Q: What does r2SCAN give for Hf2SeS2 in Immm?
A: The bandwidth of hyperbolic dispersion is 0.57 eV and the interband ε<sub>2</sub> averaged over 800–2500 nm is 7.1.

Task: estimate the r2SCAN result for ZrAg<sub>4</sub> in I4/m.
Answer: bandwidth of hyperbolic dispersion 0.00 eV and interband ε<sub>2</sub> averaged over 800–2500 nm 32

Q: What does r2SCAN give for LaNi<sub>5</sub>P<sub>2</sub> in Immm?
A: The bandwidth of hyperbolic dispersion is 0.00 eV and the interband ε<sub>2</sub> averaged over 800–2500 nm is 34.

Task: estimate the r2SCAN result for Y<sub>2</sub>Pd<sub>3</sub>Ge<sub>2</sub> in C2/m.
Answer: bandwidth of hyperbolic dispersion 0.00 eV and interband ε<sub>2</sub> averaged over 800–2500 nm 31

Task: estimate the r2SCAN result for Sr<sub>2</sub>AgIn<sub>6</sub> in P-3m1.
Answer: bandwidth of hyperbolic dispersion 0.00 eV and interband ε<sub>2</sub> averaged over 800–2500 nm 50

Task: estimate the r2SCAN result for Pt<sub>4</sub>AgB in C2/c.
Answer: bandwidth of hyperbolic dispersion 0.00 eV and interband ε<sub>2</sub> averaged over 800–2500 nm 46

Task: estimate the r2SCAN+rVV10 result for Y<sub>2</sub>MgP in R-3m.
Answer: bandwidth of hyperbolic dispersion 0.00 eV and interband ε<sub>2</sub> averaged over 800–2500 nm 27

Q: What does r2SCAN give for ErNiP in P63/mmc?
A: The bandwidth of hyperbolic dispersion is 0.00 eV and the interband ε<sub>2</sub> averaged over 800–2500 nm is 16.

Task: estimate the r2SCAN result for SrAuIn in Pnma.
Answer: bandwidth of hyperbolic dispersion 0.00 eV and interband ε<sub>2</sub> averaged over 800–2500 nm 36

Q: What does r2SCAN give for SrPt<sub>2</sub>ZnIn in I-4m2?
A: The bandwidth of hyperbolic dispersion is 0.00 eV and the interband ε<sub>2</sub> averaged over 800–2500 nm is 25.

Task: estimate the r2SCAN result for CoNi<sub>2</sub>Ir in P2/m.
Answer: bandwidth of hyperbolic dispersion 0.00 eV and interband ε<sub>2</sub> averaged over 800–2500 nm 56

Task: estimate the r2SCAN result for Ca2Pd2Al3 in C2/m.
Answer: bandwidth of hyperbolic dispersion 0.00 eV and interband ε<sub>2</sub> averaged over 800–2500 nm 32

Task: estimate the r2SCAN result for Ba<sub>2</sub>PtAuAl<sub>4</sub> in Amm2.
Answer: bandwidth of hyperbolic dispersion 0.00 eV and interband ε<sub>2</sub> averaged over 800–2500 nm 28

Q: What does r2SCAN give for Ca3Zn2In3 in Cmcm?
A: The bandwidth of hyperbolic dispersion is 0.00 eV and the interband ε<sub>2</sub> averaged over 800–2500 nm is 30.

Q: What does r2SCAN give for Ca<sub>8</sub>AgIn<sub>2</sub> in C2/m?
A: The bandwidth of hyperbolic dispersion is 0.00 eV and the interband ε<sub>2</sub> averaged over 800–2500 nm is 33.

Q: What does r2SCAN give for YPdGa<sub>2</sub> in Cmcm?
A: The bandwidth of hyperbolic dispersion is 0.00 eV and the interband ε<sub>2</sub> averaged over 800–2500 nm is 28.